{"compound": "Si4GeC3", "space_group": "P-43m", "system": "N substituting for Ge (N_Ge), 1/4 substitution", "method": "BLYP", "remark": "doubtful: it includes the strain energy of another functional's geometry", "substitution energy [eV]": -3.91}
{"compound": "Zr2HfCN2", "space_group": "I4mm", "system": "Mo substituting for Hf (Mo_Hf), 1/5 substitution", "method": "PET-OMat-S (machine-learned potential)", "substitution energy [eV]": 2.87}
{"compound": "ZrSi2", "space_group": "Fddd", "system": "Ge substituting for Si, 1 in 24", "method": "r2SCAN meta-GGA", "substitution energy [eV]": 0.05}
{"compound": "VBiS4", "space_group": "P-6m2", "system": "Pb substituting for Bi (Pb_Bi), 1/4 substitution", "method": "BLYP", "remark": "doubtful: it includes the strain energy of another functional's geometry", "substitution energy [eV]": 0.92}
{"compound": "tr3-calcium disilicide", "system": "Ni substituting for Si (Ni_Si), -1.2% biaxial strain in the (0001) plane, 1/32 doping", "method": "r2SCAN meta-GGA", "substitution energy [eV]": 1.23}
{"compound": "B1 lead(II) sulfide", "system": "P substituting for S (P_S), 1/16 substitution", "method": "DFT (PBE)", "substitution energy [eV]": 1.56}
{"compound": "tetragonal germania", "system": "Cl substituting for O (Cl_O), 1/16 substitution", "method": "DFT (PBE)", "remark": "doubtful: it includes the strain energy of another functional's geometry", "substitution energy [eV]": 4.30}
{"compound": "Rh3Hf3Si2Ge", "space_group": "P3", "system": "As substituting for Si (As_Si) (next to 3 Hf and 6 Rh), 1/6 substitution", "method": "r2SCAN+rVV10", "remark": "doubtful: it includes the strain energy of another functional's geometry", "substitution energy [eV]": 0.49}
{"compound": "MoWS2Se2", "space_group": "P-6m2", "system": "Cr substituting for Mo (Cr_Mo), 1/4 substitution", "method": "MACE-MPA-0+D3(BJ) (machine-learned potential)", "substitution energy [eV]": 1.34}
{"compound": "ZnCdMg2S4", "space_group": "R3m", "system": "Sb substituting for S (Sb_S) (next to 1 Mg and 3 Zn), 1/16 substitution", "method": "r2SCAN meta-GGA", "substitution energy [eV]": 3.23}
{"compound": "Y3Sc2InN6", "space_group": "P3m1", "system": "Sr substituting for Y (site 3 of 3), 1 in 9", "method": "r2SCAN meta-GGA", "substitution energy [eV]": 3.74}
{"compound": "Si4Ge3Sn", "space_group": "P3m1", "system": "Pb substituting for Sn, 1 in 4", "method": "r2SCAN meta-GGA", "remark": "doubtful: it includes the strain energy of another functional's geometry", "substitution energy [eV]": 0.83}